HSE06 hybrid DFT gives C12N2F10 in C2/c a calculated VBM–CBM gap of 2.83 eV.

HSE06 hybrid DFT gives Sm2DyErN4 in P2/m (remark: 4f levels left out) a calculated VBM–CBM gap of 0.73 eV.

HSE06 hybrid DFT predicts that NaCaGeO3(OH) in P21 has a calculated VBM–CBM gap of 5.64 eV.

r2SCAN meta-GGA gives Cr2NiIr in Pmm2 a calculated VBM–CBM gap of 0.00 eV.

HSE06 hybrid DFT predicts that Zr6SnO2F22 in P63mc has a calculated VBM–CBM gap of 6.21 eV.

HSE06 hybrid DFT predicts that K2RuONI5 in Pnma has a calculated VBM–CBM gap of 2.22 eV.

HSE06 hybrid DFT predicts that Ca2Cs3Br4Cl3 in Immm has a calculated VBM–CBM gap of 5.97 eV.

HSE06 hybrid DFT gives Rb2ThPuSe4 in P2/m a calculated VBM–CBM gap of 0.00 eV.

HSE06 hybrid DFT predicts that C6H4Cl2N2O2 in P21/c has a calculated VBM–CBM gap of 2.49 eV.

HSE06 hybrid DFT gives C9H6CoN6O2 in C2/m a calculated VBM–CBM gap of 3.12 eV.

r2SCAN meta-GGA gives Zn2AgRh in P4/mmm a calculated VBM–CBM gap of 0.00 eV.

HSE06 hybrid DFT gives orthorhombic β-NaVO5P a calculated VBM–CBM gap of 3.34 eV.